First-principles data

reaction Ru(cymene)(tmm)* → Ru(cyclo[C(CH(CH3)2)CHCHC(CH2)CHCH])(tmm)* + H* on Ru(0001) precovered with 7.5 O per nm², 1.59 nm² cell, cymene: p-cymene, tmm: trimethylenemethane by harmonic transition-state theory on RPBE//rev-vdW-DF2 (remark: the barrier may be too high, as the path starts above the reactants' lowest state; any barrier to entering the layer is left out; may be too fast, as any rise to the separated fragments isn't counted) -> base-10 logarithm of the reaction probability per incident gas molecule at 300 °C, if not blocked by the layer -24.2
the reaction N2H4* → 2 NH2* on Mo(110) precovered with 4.5 N(CH3)2 per nm², 1.12 nm² cell by harmonic transition-state theory on RPBE//rev-vdW-DF2 (remark: the barrier may be too high, as the path starts above the reactants' lowest state; the layer rearranges into a higher form than its reference, and a lower one may exist; any barrier to entering the layer is left out) -> base-10 logarithm of the reaction probability per incident gas molecule at 300 °C, if not blocked by the layer -16.2